Simulation summary

IrCu4Al5 (P4/mmm)
functional: r2SCAN
bulk modulus: 145 GPa

TiFeRhGe (F-43m)
functional: r2SCAN
bulk modulus: 194 GPa

MnMoO4 (C2/c)
functional: rVV10
remark: not the ground state
bulk modulus: 60 GPa

ZrNi6Zn (P-6m2)
functional: SevenNet-l3i5 (machine-learned potential)
bulk modulus: 185 GPa

TaMoAsP (Imm2)
functional: PET-OMat-S (machine-learned potential)
bulk modulus: 189 GPa

HfPtCuIn (F-43m)
functional: PBEsol
bulk modulus: 167 GPa

VRuFeIn (F-43m)
functional: HSE06
bulk modulus: 220 GPa

Sn2GeSi (P-6m2)
functional: PET-OMAD-S (machine-learned potential)
bulk modulus: 53 GPa

Hg6S2SeTe3 (P3m1)
functional: Stillinger-Weber (force field)
bulk modulus: 49 GPa

TaAg4 (C2/m)
functional: PBEsol
bulk modulus: 150 GPa

CuCNSe (P63mc)
functional: PBEsol
bulk modulus: 48 GPa

PbO (Fm-3m), on the lattice of BaO
functional: N12
bulk modulus: 39 GPa
lab value: unstrained PbO (massicot, Pbcm): bulk modulus 23 GPa (compression)

Ti5WC2 (Pm)
functional: PET-OMat-S (machine-learned potential)
bulk modulus: 145 GPa

Au6Cu2Zn (Fmmm)
functional: r2SCAN
bulk modulus: 149 GPa

CuBS2 (P21)
functional: PBEsol
bulk modulus: 73 GPa

Nb5C4N (R-3m)
functional: PBEsol
bulk modulus: 320 GPa